At the PBEsol+D3 level, AgBi2 (P-3m1) (on the lattice of HgBi2) shows a density of electronic states g(E) within roughly 0.2 eV on either side of the Fermi level of 0.666 states/eV per atom. At the r2SCAN-L level, NbRbCsCl₄Br₂ (I4̄m2) (+3% uniaxial strain along [001]) shows a density of electronic states g(E) within roughly 0.2 eV on either side of the Fermi level of 1.271 states/eV per atom. According to rMS-RPBEl, Fe₂TiHf₃ (Amm2) has a density of electronic states g(E) within roughly 0.2 eV on either side of the Fermi level of 0.902 states/eV per atom, a spin polarization near EF of -4.82 % and a largest local magnetic moment (spin contribution) of 0.637 Bohr magnetons. At the GGA-PBEsol level, MoPd4 (I4/m) (+3% biaxial strain in the (001) plane) shows a density of electronic states g(E) within roughly 0.2 eV on either side of the Fermi level of 0.787 states/eV per atom, an elastic strain energy of 18.57 meV/atom and a mean biaxial stress (tension positive) of 6.422 GPa. At the r²SCAN level, RuIrO₃ (Pm3̄m) (remark: doubtful) shows a density of electronic states g(E) within roughly 0.2 eV on either side of the Fermi level of 0.469 states/eV per atom and a spin polarization near EF of -82.19 %. According to HSE03+SOC, AuSi₄P₂ (C2/m) has a density of electronic states g(E) within roughly 0.2 eV on either side of the Fermi level of 0.248 states/eV per atom. At the vdW-DF-cx level, TaWIrNi5 (Amm2) shows a density of electronic states g(E) within roughly 0.2 eV on either side of the Fermi level of 0.692 states/eV per atom. According to WC, Sn₂Cu₃Pd₄ (C2/m) has a density of electronic states g(E) within roughly 0.2 eV on either side of the Fermi level of 0.286 states/eV per atom. At the SCAN+rVV10 level, Fe7Sn (I4/mmm) shows a density of electronic states g(E) within roughly 0.2 eV on either side of the Fermi level of 0.524 states/eV per atom, a spin polarization near EF of -29.53 % and a largest local magnetic moment (spin contribution) of 2.592 Bohr magnetons. At the rSCAN level, Sb (Pm3̄m) shows a density of electronic states g(E) within roughly 0.2 eV on either side of the Fermi level of 0.479 states/eV per atom and a Fermi velocity averaged over the Fermi surface of 16.04 10⁵ m/s. According to LAK, IrRhSrGe₂ (I4̄m2) (+0.5% biaxial strain in the (110) plane) has a density of electronic states g(E) within roughly 0.2 eV on either side of the Fermi level of 0.248 states/eV per atom, an elastic strain energy of 0.522 meV/atom and a mean biaxial stress (tension positive) of 0.943 GPa. At the vdW-DF3-opt2 level, Nb₃VC₂N₂ (P3m1) shows a density of electronic states g(E) within roughly 0.2 eV on either side of the Fermi level of 0.594 states/eV per atom.